{"formula": "NiAgCu2", "sg": "I4/mmm", "xc": "PET-OMat-S (machine-learned potential)", "E_f [eV/atom]": 0.12}